Computed values

At the MS2 level, a neutral Ga self-interstitial (Ga(i)) in Al2GaInO6 [R3] (40-atom host supercell) shows a calculated widest gap near the Fermi level of 1.948 eV and a calculated gap between filled and empty levels of 0.000 eV. At the RPBE+D3 level, Ge2SiP3 [Cm] shows a mean electron effective mass of 0.28 m_e.